First-principles data

We ran DFT (r2SCAN) on LuSc3Nb4Si4 (I4mm) (remark: doubtful: the cell and its end members may not have kept one structure) and found that its mixing energy relative to ScNbSi and LuNbSi in the P4/nmm structure is 2.952 meV per atom.